HSE06 on r2SCAN+rVV10 geometries predicts that layered hexagonal GaN (layers constrained to be planar) with 33.3% of the cations replaced by Sc atoms that fill adjacent basal planes one after another (Ga32Sc16N48 supercell, zero stress) (remark: not checked against measurements) has an energy relative to the wurtzite-type (B4) structure of 236.1 meV per formula unit.

PBEsol gives B1-phase Al0.75Sc0.25N with Gd occupying 12.5% of cation sites (relaxed lattice parameters and positions (zero stress), one Al30Sc12Gd6N48 SQS, no configurational averaging) (remark: the same calculation in r2SCAN+rVV10 missed its lab check) an energy relative to the wurtzite-type (B4) structure of 136.5 meV per formula unit.

r2SCAN gives erbium-doped zinc blende GaN, 25 at.% on the cation sublattice (relaxed lattice parameters and positions (zero stress), one Ga36Er12N48 SQS, no configurational averaging) (remark: not checked against measurements) an energy relative to the wurtzite-type (B4) structure of 71.5 meV per formula unit.

HSE06 on r2SCAN+rVV10 geometries predicts that rs-AlN with 12.5 cation% Ca and 12.5 cation% Si (relaxed lattice parameters and positions (zero stress), one Al36Ca6Si6N48 SQS, no configurational averaging) (remark: the same calculation in r2SCAN+rVV10 missed its lab check) has an energy relative to the wurtzite-type (B4) structure of 412.3 meV per formula unit.

PBEsol predicts that layered hexagonal (held flat) Al0.67Sc0.33N with Gd on 16.7% of the cation sites (stress-free, one quasi-random Al24Sc16Gd8N48 cell) (remark: not checked against measurements) has an energy relative to the wurtzite-type (B4) structure of 79.4 meV per formula unit.

PBEsol gives GaN with dual cation substitution by Ca (4.17%) and Si (4.17%) in the layered-hexagonal (h-BN-type) phase, layers held planar (relaxed lattice parameters and positions (zero stress), one Ga44Ca2Si2N48 SQS, no configurational averaging) (remark: not checked against measurements) an energy relative to the wurtzite-type (B4) structure of 443.9 meV per formula unit.

PBEsol predicts that AlN with dual cation substitution by B (16.7%) and Y (16.7%) in the layered-hexagonal (h-BN-type) phase, layers held planar (relaxed lattice parameters and positions (zero stress), one Al32B8Y8N48 SQS, no configurational averaging) (remark: not checked against measurements) has an energy relative to the wurtzite-type (B4) structure of 245.9 meV per formula unit.

PBEsol gives B1-phase AlN with Gd occupying 4.17% of cation sites (relaxed lattice parameters and positions (zero stress), one Al46Gd2N48 SQS, no configurational averaging) (remark: the same calculation in r2SCAN+rVV10 missed its lab check) an energy relative to the wurtzite-type (B4) structure of 258.3 meV per formula unit.